Calculated properties

crystal, symmetry, case, method, result
beta-Li3Sb, -, strained +5.4% in shear between [001] and [110], r²SCAN, ⟨dNN⟩ 2.755 Å; shortest Sb nearest-neighbour distance 2.753 Å; distance from antimony to the furthest atom in its first coordination sphere 2.921 Å
Pb2ZnSe2Te, No. 139, at the lattice parameters of Pb2SnSe2Te, r²SCAN, ⟨dNN⟩ 2.788 Å; mean bond length between the Zn site and its 6 nearest neighbours 2.940 Å
fluorite CdF2, No. 225, at the lattice parameters of HgF2, PBEsol, ⟨dNN⟩ 2.401 Å; mean bond length between the Cd site and its 8 nearest neighbours 2.401 Å
CuAu3, No. 221, at the lattice parameters of LiAu3, PBEsol, ⟨dNN⟩ 2.816 Å; mean bond length between the Cu site and its 12 nearest neighbours 2.816 Å
ScAs, No. 225, at the lattice parameters of ScSb, PBEsol, ⟨dNN⟩ 2.901 Å; mean bond length between the As site and its 6 nearest neighbours 2.901 Å
SrZn2Sb2, No. 164, "+4.5% biaxial strain parallel to (0001), zero out-of-plane strain", r²SCAN, ⟨dNN⟩ 2.929 Å; shortest Sr nearest-neighbour distance 3.448 Å; distance from strontium to the furthest atom in its first coordination sphere 3.448 Å
TaHfC2, No. 123, at the lattice parameters of TaNbC2, PBEsol, ⟨dNN⟩ 2.221 Å; mean bond length between the Hf site and its 6 nearest neighbours 2.223 Å
antiperovskite Sr3NSb, No. 221, at the lattice parameters of Sr3NBi, PBEsol, ⟨dNN⟩ 2.804 Å; mean bond length between the Sb site and its 12 nearest neighbours 3.663 Å